Calculations on amorphous Si2N2O with one added La atom (q = +1, average of the lowest-energy sites of the cells) with r2SCAN (remark: this method missed its lab check; a learned potential made the glass; the guest binds to a flaw of the glass in some cells) yield a d_min(La–X), X = any neighbouring atom of 2.18 Å.
With r2SCAN, we obtain for amorphous Al2O3 with one added La atom (q = +1, average of the lowest-energy sites of the cells) (remark: this method missed its lab check; a learned potential made the glass; charge or spin leaves the guest in some cells) a d_min(La–X), X = any neighbouring atom of 2.28 Å.